| Compound | Space group | Case | Theory | Remark | Result |
|---|---|---|---|---|---|
| PtNi2 | C2/m | Co substituting for Ni (next to 8 Ni and 4 Pt), 1 in 24 | PBEsol | - | lattice parameter a 8.087 Å; lattice parameter b 3.663 Å; lattice constant c 5.142 Å; average nearest-neighbor distance at the 12-coordinate dopant site 2.552 Å; change in average atomic volume 0.072 % |
| SrHOBr | P63mc | - | HISS | - | theoretical electronic band gap 6.31 eV |
| Sn3Ge5S2Se4Te2 | I4mm, no. 107 | - | rMS-RPBEl | doubtful: it includes the strain energy of another functional's geometry | formation enthalpy -0.14 eV atom⁻¹ |
| RhRu2Ta | P4/mmm, no. 123 | - | BEEF-vdW | - | DOS within ~0.4 eV of EF 0.965 states/eV per atom |
| SnRu2Zr | P4/mmm, no. 123 | Sn_Zr (q = 0) defect, calculated in a cell of 32 atoms | r2SCAN0 | - | theoretical largest spacing between adjacent energy levels near the Fermi level 0.661 eV; theoretical HOMO-LUMO energy gap ΔEHL 0.661 eV |
| Na4MgSi2Se6 | C2 | neutral Se-on-Na antisite (site 1 of 4), 26-atom cell | TM | - | net magnetic moment of the simulation cell (spin only) 1 μ_B; maximum atom-resolved spin moment 0.379 μ_B |
| Hf2Zr4PtAu3Ni2Al6 | Cm | - | SevenNet-l3i5 (machine-learned potential) | - | S-wave velocity of the polycrystalline material 1.783 km/s; Debye temperature from elastic constants 229.9 K |
| AlCsSe2 | C2/c, no. 15 | (100) surface, t_film = 10.6 Å | HSE06 | - | electron affinity χ 2.21 eV |
| Zn11Y3 | C2/m, no. 12 | Y_i (q = 0) defect, 28-atom cell, Y-rich growth conditions | PBEsol | - | formation energy 1.88 eV |
| RuZrHf5S | P1, no. 1 | - | r2SCAN | - | nearest-neighbor distance averaged over Hf atoms 2.490 Å |
| Zn2CdSe2Te | P3m1, no. 156 | (11-20) surface, t_film = 8.4 Å | HISS+SOC | - | VBM depth below vacuum 6.26 eV |
| AlIn2N2P | C2, no. 5 | - | PBEsol | doubtful: it relaxed to a cell whose proportions differ from the given one's by over 8% | cell volume per atom 16.6 Å³ per atom |